## iridium in Fm-3m, #225, step kink (step edge ∥ [1-10]) on the (110) surface, non-reconstructed (10 11 -2) vicinal model, 10.8 Å between kinks, 10.1 Å terraces
LDA on rescaled PBEsol geometries results
remark: the same calculation in r2SCAN+rVV10 missed its lab check; not converged with the slab's thickness or the k-mesh
mean distance between thermal kinks (estimated at 25 °C for independent kinks): 290000 nm
mean distance between thermal kinks (estimated at 200 °C for independent kinks): 1300 nm
mean distance between thermal kinks (estimated at 400 °C for independent kinks): 86 nm

## Y at the Σ5 (310)[001] symmetric tilt grain boundary in bcc Mo, most stable site, one solute atom per 0.78 nm²
r2SCAN results
shortest Y-Mo distance from the solute: 2.74 Å
Bader charge of the Y solute: 1.31 e
Voronoi volume of the Y solute: 19.3 Å³